Compound & Functional & Remark & Result \\
\hline
β-Ga₂O₃/β-Al₀.₅In₀.₂₅Ga₁.₂₅O₃ interface (substrate: β-Ga₂O₃(010)) & a dielectric-dependent hybrid with spin–orbit coupling & this method failed a lab check: barrier for holes & hole barrier from the first layer into the second -0.099 eV \\
Al₀.₆₂₅Ga₀.₃₇₅N/In₀.₀₆₂₅Al₀.₃₇₅Ga₀.₅₆₂₅N interface (substrate: GaN(0001)) & HSE06 with spin–orbit coupling & this method failed a lab check: barrier for holes & hole barrier from the first layer into the second -0.158 eV \\
ZnTe/InAs₀.₆₂₅P₀.₂₅Sb₀.₁₂₅ interface (substrate: GaSb(110)) & HSE06 with spin–orbit coupling & - & hole barrier from the first layer into the second -0.173 eV; calculated first layer's gap 1.953 eV; calculated second layer's gap 0.309 eV \\
KTaO₃/Ba₀.₅Pb₀.₅Hf₀.₂₅Ti₀.₇₅O₃ interface (substrate: NdScO₃(001)) & a dielectric-dependent hybrid with spin–orbit coupling & - & hole barrier from the first layer into the second -0.667 eV; calculated first layer's gap 3.717 eV; calculated second layer's gap 2.778 eV \\
K₀.₅Na₀.₅SbO₃/BaTiO₃ interface (substrate: K₀.₅Na₀.₅SbO₃(001)) & a dielectric-dependent hybrid with spin–orbit coupling & - & hole barrier from the first layer into the second -0.945 eV; calculated first layer's gap 2.577 eV; calculated second layer's gap 3.202 eV \\
GaAs₀.₂₅Sb₀.₇₅/In₀.₉₃₇₅Ga₀.₀₆₂₅P₀.₃₁₂₅Sb₀.₆₈₇₅ interface (substrate: GaSb(001)) & HSE06 with spin–orbit coupling & - & hole barrier from the first layer into the second -0.039 eV; calculated first layer's gap 0.325 eV \\
LaAlO₃/Na₀.₅Ag₀.₅TaO₃ interface (substrate: Na₀.₅Ag₀.₅TaO₃(001)) & a dielectric-dependent hybrid with spin–orbit coupling & - & hole barrier from the first layer into the second -0.439 eV; calculated first layer's gap 5.333 eV; calculated second layer's gap 3.476 eV \\
GaN/In₀.₂₅Ga₀.₇₅N interface (substrate: Mg₀.₁₈₇₅Zn₀.₈₁₂₅O(0001)) & HSE06 with spin–orbit coupling & this method failed a lab check: barrier for holes & hole barrier from the first layer into the second -0.174 eV \\
β-AlGaO₃/β-Al₀.₂₅In₀.₂₅Ga₁.₅O₃ interface (substrate: β-Ga₂O₃(010)) & a dielectric-dependent hybrid with spin–orbit coupling & this method failed a lab check: barrier for holes & hole barrier from the first layer into the second 0.003 eV \\
Na₀.₅Ag₀.₅SbO₃/LaAlO₃ interface (substrate: LaAlO₃(001)) & a dielectric-dependent hybrid with spin–orbit coupling & - & hole barrier from the first layer into the second 0.711 eV; calculated first layer's gap 1.745 eV; calculated second layer's gap 5.680 eV \\
β-In₀.₅Ga₁.₅O₃/β-In₀.₂₅Ga₁.₇₅O₃ interface (substrate: β-In₀.₅Ga₁.₅O₃(001)) & a dielectric-dependent hybrid with spin–orbit coupling & this method failed a lab check: barrier for holes & hole barrier from the first layer into the second 0.028 eV \\
CaSnO₃/KTaO₃ interface (substrate: CaSnO₃(001)) & a dielectric-dependent hybrid with spin–orbit coupling & - & hole barrier from the first layer into the second -0.584 eV; calculated first layer's gap 4.986 eV; calculated second layer's gap 3.811 eV \\
GaAs/Si₀.₁₂₅Ge₀.₈₇₅ interface (substrate: GaAs(110)) & HSE06 with spin–orbit coupling & - & hole barrier from the first layer into the second -0.502 eV; calculated first layer's gap 1.304 eV; calculated second layer's gap 0.764 eV \\
β-Al0.5In0.25Ga1.25O3/β-In0.25Ga1.75O3 on β-In0.25Ga1.75O3(−201) & a dielectric-dependent hybrid with spin–orbit coupling & this method failed a lab check: barrier for holes & hole barrier from the first layer into the second 0.060 eV \\
β-Al₀.₇₅In₀.₂₅GaO₃/β-Al₀.₅Ga₁.₅O₃ interface (substrate: β-Al₀.₅Ga₁.₅O₃(−201)) & a dielectric-dependent hybrid with spin–orbit coupling & this method failed a lab check: barrier for holes & hole barrier from the first layer into the second 0.108 eV \\
Al₀.₁₈₇₅Ga₀.₈₁₂₅N/In₀.₁₂₅Al₀.₈₇₅N interface (substrate: AlN(0001)) & HSE06 with spin–orbit coupling & this method failed a lab check: barrier for holes & hole barrier from the first layer into the second 0.404 eV \\